{"compound": "orthorhombic Ba₂AuCu intermetallic", "space_group": "Pmc2₁, #26", "system": "palladium incorporated on the gold sublattice, 1 out of 8", "method": "r2SCAN+D3(BJ)-ATM+SOC", "D(E) averaged from about 0.4 eV below to about 0.4 eV above EF [states/eV per atom]": 0.646}
{"compound": "Pt6ZnSb", "space_group": "Fm-3m", "system": "neutral Zn vacancy, 32-atom cell", "method": "r²SCAN", "D(E) averaged from about 0.4 eV below to about 0.4 eV above EF [states/eV per atom]": 0.582}
{"compound": "Hf3FePt12", "space_group": "P4/mmm", "system": "neutral Pt-on-Hf antisite (site 1 of 2), 32-atom cell", "method": "r²SCAN", "D(E) averaged from about 0.4 eV below to about 0.4 eV above EF [states/eV per atom]": 0.618, "DOS spin polarization near EF [%]": -14.84, "largest atomic spin magnetic moment [μ_B]": 3.704}
{"compound": "tetragonal PtAu₃ intermetallic", "space_group": "I4/mmm, #139", "system": "(100) facet, 8.2 Å thick layer", "method": "HSE", "theoretical band gap [eV]": 0.0}
{"compound": "monoclinic palladium cobalt tantalum selenide (PdCo₂Ta₄Se₁₂)", "space_group": "C2/m, #12", "method": "r2SCAN+D3(BJ)", "unit-cell edge length a [Å]": 13.07, "b lattice parameter [Å]": 3.400, "c-axis lattice parameter [Å]": 19.17, "mass density [g/cm³]": 7.799, "average nearest-neighbor distance [Å]": 2.445, "β (conventional cell) [degrees]": 108.6}
{"compound": "rhombohedral InSbTe₂(11-20) slab", "space_group": "R3m, #160", "system": "10.7 Å thick layer", "method": "r²SCAN", "theoretical minimum direct band gap [eV]": 0.619}
{"compound": "tetragonal Zr₄Pd₄Cu₄Ga₂AlIn", "space_group": "I-42m, #121", "method": "r²SCAN", "ΔEf [eV atom⁻¹]": -0.6}
{"compound": "trigonal palladium cobalt nickel germanide (PdCo₂NiGe₂)", "space_group": "P3m1, #156", "system": "(11-20) facet, 8.0 Å thick layer", "method": "optB86b-vdW", "theoretical band gap [eV]": 0.0}
{"compound": "monoclinic Ag₂Ga₂STe₃", "space_group": "C2, #5", "system": "phosphorus incorporated on the tellurium sublattice (site 1 of 2), 1 out of 12", "method": "r2SCAN+D4", "remark": "doubtful: it includes the strain energy of another functional's geometry", "ΔE_sub [eV]": 1.0}
{"compound": "Cr4SnS8", "space_group": "F-43m", "system": "(001) surface, 15.0 Å film", "method": "GGA-PBEsol", "surface energy γ [J m⁻²]": 0.3}
{"compound": "hexagonal magnesium scandium gold silicide (MgScAu₂Si₂)", "space_group": "P-6m2, #187", "system": "(11-20) facet, 6.3 Å thick layer", "method": "r2SCAN+SOC", "D(E) averaged from about 0.2 eV below to about 0.2 eV above EF [states/eV per atom]": 0.271}
{"compound": "trigonal lithium lutetium telluride (LiLuTe₂)", "space_group": "P-3m1, #164", "system": "(11-20) facet, 8.4 Å thick layer", "method": "r2SCAN+D3(BJ)-ATM", "electron affinity (EA) [eV]": 3.5}
{"compound": "K2ZrF6", "space_group": "C2/c", "system": "(010) surface, 11.4 Å film", "method": "r²SCAN", "ionization potential [eV]": 7.6}
{"compound": "tetragonal Ru₂NiAl₂ intermetallic", "space_group": "I4mm, #107", "system": "(110) facet, 6.2 Å thick layer", "method": "GGA-PBEsol", "surface energy γ [J m⁻²]": 2.2}
{"compound": "rhombohedral Rh₂Pd₃ intermetallic", "space_group": "R-3m, #166", "method": "HSE", "theoretical band gap [eV]": 0.0}
{"compound": "BaOsF6", "space_group": "R-3", "method": "r2SCAN+D3(BJ)-ATM", "magnetization M [μ_B/atom]": 0.2}
{"compound": "trigonal yttrium palladium gold boride (YPd₃AuB)", "space_group": "P-31m, #162", "method": "r²SCAN", "D(E) averaged from about 0.4 eV below to about 0.4 eV above EF [states/eV per atom]": 0.369}
{"compound": "tetragonal CaMgLa₂ intermetallic", "space_group": "P4mm, #99", "system": "neutral lanthanum on the calcium site, 32-atom host supercell", "method": "HSE", "D(E) averaged from about 0.4 eV below to about 0.4 eV above EF [states/eV per atom]": 0.933}
{"compound": "monoclinic MgPb₄S₄Se(010) slab", "space_group": "C2/m, #12", "system": "8.2 Å thick layer", "method": "r²SCAN", "electron affinity (EA) [eV]": 3.1}
{"compound": "AlVO4", "space_group": "P2/c", "system": "neutral O vacancy (next to 1 Al and 2 V), 24-atom cell", "method": "PBEsol+DMFT", "largest long-lived d-shell local moment in the paramagnetic state [μ_B]": 0.967, "maximum instantaneous local moment of a d shell [μ_B]": 1.580}
{"compound": "cubic HfTiMoNi intermetallic", "space_group": "F-43m, #216", "system": "(110) facet, 6.6 Å thick layer", "method": "GGA-PBEsol", "D(E) averaged from about 0.2 eV below to about 0.2 eV above EF [states/eV per atom]": 0.993}
{"compound": "triclinic zinc manganese niobium oxide (Zn₂MnNbO₆)", "space_group": "P1, #1", "method": "PBEsol+DMFT", "largest long-lived d-shell local moment in the paramagnetic state [μ_B]": 3.888, "maximum instantaneous local moment of a d shell [μ_B]": 3.968}
{"compound": "tetragonal SrCa₃Zn₂ intermetallic", "space_group": "P4mm, #99", "method": "PET-MAD-S 1.6 (machine-learned potential)", "wavenumber of the lowest-lying optical phonon at the Brillouin zone centre (negative if imaginary) [cm⁻¹]": 46.49}
{"compound": "YSc4CuS8", "space_group": "R3m", "method": "BEEF-vdW", "theoretical largest Eg near the Fermi energy [eV]": 1.158, "theoretical highest occupied to lowest unoccupied eigenvalue gap [eV]": 1.158}